formula	case	theory	remark	result
Si(100)-(2×1):H, one H per surface dimer atom	reaction Si-H* + SiH3(NiPr2) → Si-SiH3* + HNiPr2 (ligand exchange on a hydrogen-ended surface), 1.18 nm² slab cell	HSE06-D3(BJ)//r2SCAN+rVV10	not checked against measurements	ΔE‡ (from the adsorbed state) 0.88 eV; transition state energy with respect to the isolated reactants 0.32 eV; backward barrier from the adsorbed products 0.85 eV; effective energy barrier including the desorption step (largest climb from any state to any later state) 0.88 eV
methylated a-SiO₂ (SiOCH model) with 2.8 Si-CH₃ and 1.4 OH per nm²	reaction CF3COOH → O2CCF3* + H* (opening one of the surface's Si-O bonds), lateral cell area: 1.45 nm²	optB88-vdW//r2SCAN+rVV10	r2SCAN+rVV10 missed its lab check on barriers; one patch of a glass that a learned potential made; the slab may have a lower form	barrier height measured from the adsorbed state 1.54 eV; TS energy relative to separated reactants 0.66 eV
amorphous Si₃N₄ with surface densities of 4.3 NH₂ and 4.3 NH per nm²	reaction N-H* + Mo(NtBu)2(NMe2)2 → N-Mo(NtBu)2(NMe2)* + HNMe2 (Mo(NtBu)2(NMe2)2 = bis(tert-butylimido)bis(dimethylamido)molybdenum) at a full inhibitor layer of acetylacetone (enol) (bound by Hacac + NH2* → C5H7O2* + NH3; 3.4 per nm²), lateral cell area: 1.16 nm²	ωB97M-V//r2SCAN+rVV10	not checked against measurements; crowded by its periodic images; from a constrained structure, not a true saddle; its edge-sharing tetrahedra may be unusually reactive; one patch of a glass that a learned potential made; the slab has a lower form	barrier height measured from the adsorbed state 7.24 eV
a-Al₂O₃ (OH coverage 7.2 nm⁻²) after Ru(dmbd)(CO)₃(g) → Ru(dmbd)(CO)₂(ads) + CO(g)	reaction Ru(dmbd)(CO)2* + H2 → Ru(dmbd)(CO)(H2)* + CO (with the co-reactant's H-H bond parted), lateral cell area: 1.11 nm²	rev-vdW-DF2//r2SCAN+rVV10	not checked against measurements; one patch of a glass that a learned potential made; the slab has a lower form	barrier height measured from the adsorbed state 1.72 eV; TS energy relative to separated reactants 1.62 eV; adsorbed-product state energy with respect to the isolated reactants 1.10 eV; reaction energy including product desorption, relative to the separated reactants 1.40 eV; by-product desorption energy 0.30 eV
bare Si0.5Ge0.5(100), with buckled dimers (p(2×2))	reaction Si2H6 → SiH3* + SiH3*, 1.22 nm² cell	rev-vdW-DF2//r2SCAN+rVV10	r2SCAN+rVV10 missed its lab check on barriers; a lower path may exist; one random arrangement of the alloy	barrier height measured from the adsorbed state 0.76 eV; TS energy relative to separated reactants 0.24 eV